First-principles data

Crystal  Space group  Case  Method  Remark  Computed VBM–CBM gap [eV]  measured
Pd2AuZn  P4/mmm  -  HSE03+SOC  -  0.00  -
LiAuP2  C2/m  (010) surface, 14.5 Å film  HSE06  -  0.00  -
Tl2CdGeSe4  I-42m  (001) surface, 13.4 Å film  HSE06  -  0.30  bulk Tl2CdGeSe4 (tetragonal, I-42m): band gap 1.71 eV
HfSe4  P4/mcc  -  HSE06  -  0.00  -
In2Al3P2As3 (100) surface  Imm2  8.1 Å film  r²SCAN  -  1.36  -
Mg6Si2N (111) surface  Fm-3m  14.6 Å film  HSE06  -  0.00  -
Sc2ZrGa2  P4/mbm  (100) surface, 11.4 Å film  HISS  -  0.00  -
Al6As5Se  C2/m  -  PBEsol  -  0.00  -
Ti3Co2Si3  Cmcm  -  HSE06  -  0.00  -
ScIn3Ga4O12  C2/m  -  HSE06  -  3.65  -
NaGaO2  Pna21  (010) surface, 10.8 Å film  HSE06  -  4.03  -
Y4PtIn3  -  (110) slab, about 10 Å thick (on the ordered crystal's own axes), with Lu for the outermost Y  r²SCAN  -  0.00  -
MoNiB2  P21/m  (010) surface, 7.6 Å film  HSE06  -  0.00  -
PbTi2SnO6  Amm2  -  HSE06  -  2.33  -
Cs2AgBi  Cmcm  -  PBEsol  -  0.88  -
ScZr2Co  -  (100) film, about 9 Å thick (on the ordered crystal's own axes)  LDA  -  0.00  -
NbRuAu  Cmcm  -  HSE06  -  0.00  -
Ni2BiSbO8  Imm2  -  HISS  doubtful  1.68  -
MgCu2TiS4  I-4  -  RS-DDH  -  1.80  -
ZrSnSe3Te  Cc  -  HSE06+D3(BJ)  -  0.45  -
Mo3Pd2N  P4_132  -  HSE03  -  0.00  -
Zr2NbBi (110) surface  P4/mmm  15.5 Å film  AM05  -  0.00  -
Rh2Cu5 (001) surface  C2/c  10.0 Å film  r²SCAN+D3(BJ)  -  0.00  -
CdHg4SeTe4 (100) surface  Imm2  9.1 Å film  mBEEF  -  0.72  -
Sc6N5  C2/m  (110) surface, 4.5 Å film  HSE06  -  0.00  -
KOsOCl4  C2/m  ultrathin sheet, 1 layer  HSE06+D3(BJ)  -  0.00  -
Ti4VGa5 (110) surface  P4/mmm  7.7 Å film  SG4  -  0.00  -
ScTiIr  Pnma  -  HSE06  -  0.00  -
Hf6ZnSn2  P-62m  (10-10) surface, 13.2 Å film  r²SCAN  -  0.00  -
SrInN (100) surface  P4/nmm  9.6 Å film  vdW-DF2  -  0.00  -
SrLaCuSe3  P2_1/m  -  HSE06  -  1.54  -
CaMg2Zn9 (100) surface  C2/m  8.5 Å film  HSEsol  -  0.00  -